Formula	Space group	Case	experiment	Functional	Remark	Result
ordered PbS₀.₅Se₀.₅	C2/m	-	-	mBJ	doubtful	hole mass (harmonic mean over directions) 0.176 m_e
ordered Si₂.₅Ge₀.₅C₂	Imm2	-	-	PET-MAD-S 1.6 (machine-learned potential)	-	volume 12 Å³/atom
TaTiHfN₃	P3̄m1	under biaxial strain of -1.5% in the (0001) plane	-	DFT (r2SCAN)	-	density of states within about 0.4 eV of the Fermi level 0.352 states/eV per atom
ordered K₀.₅Na₀.₅I	R3̄m	-	-	DFT (PBEsol)	-	hole mass (harmonic mean over directions) 0.893 m_e; shear modulus (Hill average) 7.37 GPa; Young's modulus (Hill average) 18.91 GPa; elastic constant C11 22.74 GPa; elastic constant C12 8.59 GPa
Pb₃ZrS₈	-	2D slab	-	LAK	-	ionization energy 7.1 eV
ordered In₀.₂₅Ga₀.₇₅Se₀.₇₅S₀.₂₅	P3m1	-	-	r²SCAN+rVV10	without LO-TO splitting	top optical phonon 323 cm-1
IrCo2NiAl4	Pmmm	-2.25% biaxial strain in the (001) plane	-	DFT (r2SCAN)	-	density of states within about 0.2 eV of the Fermi level 0.292 states/eV per atom; spin polarisation near the Fermi level 23.45 %; largest spin moment on one atom 0.686 μB
SnInAu	Cm	under biaxial strain of +1% in the (001) plane	-	MACE-MPA-0 (machine-learned potential)	-	energy relative to the unstrained cell 1.162 meV/atom; mean in-plane stress, positive in tension 0.723 GPa
AlCsO₂	Fd3̄m	-	-	DFT (PBE)	-	calculated band gap 4.3 eV
ordered GaP₀.₅As₀.₅	P4̄m2	-	-	DFT (r2SCAN)	-	elastic Debye temperature 395.0 K
NbRu3O8	Cmmm	-	-	revPBE	-	volume 11 Å³/atom
Co₂CaO₄	Pmmn	-	-	DFT (r2SCAN)	doubtful	mean electron mass 1.11 m_e
Al₂GaN₃	P3m1	P3m1 atomic arrangement with 33% mixed pairs	-	MACE-MPA-0+D3(BJ) (machine-learned potential)	-	energy of formation -1.2 eV/atom
tetragonal PtS	-	-	-	DFT (r2SCAN)	-	lowest optical phonon at the zone centre (negative if imaginary) 107.8 cm⁻¹
Ni₃Co₂Fe₅	P4/mmm	-	-	EAM (force field)	without LO-TO splitting	top optical phonon 297 cm-1
FeLaSi	P4/nmm	-	-	revPBE	-	volume 21 Å³/atom
In₂BaP₂	P6₃/mmc	-	-	DFT (PBE)	doubtful: the gap is so narrow that the bands may be inverted	hole mass (harmonic mean over directions) 0.072 m_e
SiC	P6₃/mmc	-	SiC (phase not stated): formation enthalpy = -15 kcal/mol (298 K)	DFT (PBEsol)	-	energy of formation 0.4 eV/atom
Au₂Ge₂Se₅	P3̄m1	-	-	PW91	-	calculated band gap 0.0 eV
In₆P₅As	P3m1	-	-	DFT (PBEsol)	-	lowest optical phonon at the zone centre (negative if imaginary) 31.34 cm⁻¹
ordered SrZr₀.₅Ti₀.₅O₃	P4/mmm	-	-	optB86b-vdW	doubtful: it includes the strain energy of another functional's geometry	energy of formation -3.4 eV/atom
GaSc₂YN₄	C2/m	ε_[001] = -2.4%, uniaxial	-	DFT (PBEsol)	-	calculated band gap 0.2 eV
NiPtMn₂	Pmmm	under biaxial strain of +1% in the (001) plane	-	DFT (LDA)	doubtful	density of states within about 0.2 eV of the Fermi level 1.339 states/eV per atom; mean Fermi velocity 2.141 10⁵ m/s; energy relative to the unstrained cell 3.913 meV/atom; mean in-plane stress, positive in tension 5.683 GPa
MoSTe	F-43m	-	-	DFT (PBE)	-	density 6.177 g/cm³; mean distance to the nearest neighbour 2.532 Å; lattice constant a 10.32 Å; mean distance from the Mo site to its 3 nearest neighbours 2.366 Å